VTiC2 (001) surface (I41/amd, No. 141); PBEsol; work function 4.17 eV